First-principles data

NbRu2Ni (space group P4/mmm) / SCAN (remark: doubtful: it includes the strain energy of another functional's geometry) / ΔHf -0.19 eV atom⁻¹
TlAu6La2 (space group P-3m1, trigonal) / r²SCAN / ΔHf -0.62 eV atom⁻¹
Ni2Nb3TaSi4 (space group Cm, monoclinic) / r2SCAN+rVV10 (remark: doubtful: it includes the strain energy of another functional's geometry) / ΔHf -0.76 eV atom⁻¹
MgAl2Se2Te2 (space group C2) / HSE06 / ΔHf -0.92 eV atom⁻¹